gadolinium zinc antimonide (Gd2ZnSb4) (space group P-4m2, tetragonal) by r2SCAN+rVV10 => size of the Zn NMR quadrupolar coupling CQ 3.14 MHz, highest nuclear quadrupole resonance frequency of zinc 0.941 MHz